First-principles data

formula; case; theory; remark; result
the aqueous oxidation of the Si-Si bond of SiF3-SiH3 (a cluster model of silicon) by peracetic acid; 3 further explicit waters, etchant at 1 mol/L, multistep oxidation; ωB97M-V/SMD//B3LYP-D4; this method missed its lab check; "gas-phase electronic part of the Gibbs energy barrier at 25 °C 11.8 kJ/mol; continuum solvation part of the Gibbs energy barrier at 25 °C -16.9 kJ/mol; zero-point part of the Gibbs energy barrier at 25 °C 3.1 kJ/mol; thermal enthalpy part of the Gibbs energy barrier at 25 °C -0.8 kJ/mol; entropic (-TΔS) part of the Gibbs energy barrier at 25 °C 55.2 kJ/mol"
pristine p(2×2)-reconstructed Si(100) with buckled dimers; "C atom (in C4F6, which has no bond to the surface; bonded to 2 F and 2 C; one of 2 alike) of reacted octafluorocyclobutane (split into C4F6 (with no bond to the surface) and 2 × F (on Si)), adsorbed at a surface density of 0.85 × 10¹⁴ per cm²"; PBEsol ΔSCF on r²SCAN+rVV10 geometries; "not checked against measurements; other products may be lower"; core-level C 1s binding-energy shift (relative to C bonded to 2 F and 2 C in gaseous C4F8) -1.29 eV
tetragonal (P42/nmc) HfO2; clamped to the polar phase's (001) plane at 0% biaxial strain, in its own lowest orientation; PBEsol; "the same calculation in r2SCAN+rVV10 missed its lab check; functionals disagree widely"; "mean static permittivity (at fixed strain) 98.8; static permittivity normal to the film (at fixed strain, with its fourfold axis in the film's plane) 144.3; lowest principal static permittivity (at fixed strain) 17.6; middle principal static permittivity (at fixed strain) 134.4; highest principal static permittivity (at fixed strain) 144.3"
Mo–CH3NCH2 bond cleavage in adsorbed Mo(CH3NCH2), giving Mo* + CH3NCH2*, on Mo(110); -; harmonic transition-state theory on optB88-vdW//rev-vdW-DF2; the same calculation in rev-vdW-DF2 missed its lab check on barriers; "log10 of the forward rate constant in s⁻¹ (200 °C) 8.2; log10 of the forward rate constant in s⁻¹ (300 °C) 9.1; log10 of the forward rate constant in s⁻¹ (400 °C) 9.7; log10 of the backward rate constant in s⁻¹ (300 °C, per site at unit coverages) 7.1"